Computed values

* CoSi2(111) (Si-terminated)/WC-type TaN(0001) (Ta-terminated) CSL interface with Mo in place of Co, one solute per 0.86 nm² of interface, lattice-matched at 7:12 surface cells with a 10.9° twist, mismatch strain of -2.2% and -2.2% taken up by TaN: r2SCAN meta-GGA (remark: not checked against measurements; an idealized interface, with no sites tried inside the TaN) segregation energy from its most stable form, off the lattice sites beside an empty Co site, in bulk CoSi2 (negative if bound) (most stable site) -1.50 eV